r2SCAN run on MgScNi (I4mm) finished: lattice parameter along the a axis = 3.135 angstrom, c-axis length = 10.93 angstrom, volumetric mass density = 3.958 g/cm^3, average nearest-neighbor distance ⟨d_NN⟩ = 2.660 angstrom
r2SCAN run on Cd1 Cl2 F2 Rb2 (I4/mmm), at 6 GPa finished: lattice parameter along the a axis = 4.411 angstrom, c-axis length = 14.91 angstrom, volumetric mass density = 4.490 g/cm^3, average nearest-neighbor distance ⟨d_NN⟩ = 2.494 angstrom, shortest Cd–X distance (X in the first shell) = 2.205 angstrom, longest Cd–X distance (X = first-shell neighbor) = 2.525 angstrom
HSE06+D3 run on CdI2-type SiS2 (P-3m1), +0.5% uniaxial strain along [11-20] finished: lattice parameter along the a axis = 3.259 angstrom, c-axis length = 5.964 angstrom, volumetric mass density = 2.783 g/cm^3, average nearest-neighbor distance ⟨d_NN⟩ = 2.285 angstrom, shortest S–X distance (X in the first shell) = 2.285 angstrom, longest S–X distance (X = first-shell neighbor) = 2.293 angstrom; vs experiment: unstrained SiS2 (Ibam): density 2020 kg/m³, or 2.02 g/cm³ (298 K)
PBEsol run on Al1 Fe2 Ge1 (Fm-3m) finished: lattice parameter along the a axis = 5.659 angstrom, volumetric mass density = 7.746 g/cm^3, average nearest-neighbor distance ⟨d_NN⟩ = 2.450 angstrom